Calculated properties

Mg₃P₂ in P3̄m1, (112̄0) slab, 6.2-Å-thick slab; vdW-DF-cx; CBM depth below vacuum 3.76 eV
beta-Si3N4 in P63/m, (0001) surface, 7.3 Å film; WC; CBM depth below vacuum 4.00 eV [measured: Si3N4 (amorphous): electron affinity = 2.1 eV]
ordered W₀.₅Mo₀.₅SSe in Pm, two-dimensional structure, thickness of 2 layers; r²SCAN (remark: doubtful); CBM depth below vacuum 4.99 eV
ordered Sb₂Se₀.₅S₂.₅ in Cm, two-dimensional structure, 1 layer thick; PBE0@PBE (remark: doubtful); CBM depth below vacuum 4.37 eV